According to HSE, Ga2InTe3 [C2/m] has a calculated lowest direct bandgap of 1.63 eV and a calculated band gap including spin-orbit coupling of 1.54 eV.

According to HSE, Sr3Co(CN)3 [P63/m] has a calculated lowest direct bandgap of 2.06 eV.

At the HSE level, Rb4SiS4 [P42/nmc] shows a calculated lowest direct bandgap of 3.85 eV.

According to HSE, Zn2Cd2KP3 [R-3m] has a calculated lowest direct bandgap of 0.24 eV and a calculated band gap including spin-orbit coupling of 0.22 eV.

At the r²SCAN+rVV10 level, C4O2N10 [P2_12_12_1] shows a calculated lowest direct bandgap of 2.51 eV.

According to r²SCAN, W3I7 [P21/c] has a calculated lowest direct bandgap of 2.04 eV.

At the HSE level, CaFe2O4-type Co2CaO4 shows a calculated lowest direct bandgap of 3.56 eV.

At the HSE level, Ag2GeTeS2 [Imm2] shows a calculated lowest direct bandgap of 0.98 eV.

At the HSE level, In5P3Te3 [Pc] shows a calculated lowest direct bandgap of 0.61 eV.

According to HSE, Rb2SnO6H6 [R-3] has a calculated lowest direct bandgap of 5.70 eV.

At the HSE06+D3 level, BaHgO2 [R-3m] shows a calculated lowest direct bandgap of 3.98 eV, a calculated band gap including spin-orbit coupling of 3.90 eV, a mass density of 6.68 g/cc and a decomposition energy (negative if stable) of -153 meV atom⁻¹.

At the HSE level, PbGe3Se4 [Pm] shows a calculated lowest direct bandgap of 1.41 eV and a calculated band gap including spin-orbit coupling of 0.85 eV.